We ran DD-RSH-CAM with spin-orbit coupling on Bi$_2$O$_3$ (bismuth(III) oxide) (R3, no. 146) and found that its theoretical bandgap energy is 3.7 eV. In experiments on Bi2O3 (phase not stated), the band gap is 2.8 eV (n-type electrode).
We ran r2SCAN+U on Ni$_3$GeO$_5$ (R$\bar{3}$m, no. 166) and found that its theoretical bandgap energy is 3.0 eV.
When RbTiTe$_2$ (C2/c, no. 15) is calculated with r²SCAN, the theoretical bandgap energy is 0.9 eV.
When Ag$_4$CoS$_3$ (Cc, no. 9) is calculated with r2SCAN+rVV10, the theoretical bandgap energy is 1.0 eV.